At the r2SCANh level, ilmenite NiTiO3 (R-3) shows a maximum local spin moment of 1.706 μ_B. Experiment gives NiTiO3 (R-3) an ordered moment of 2.25 μB (ilmenite, for Ni).

According to HSE06, RbFeF<sub>6</sub> (R-3) has an average electron effective mass of 3.00 m0.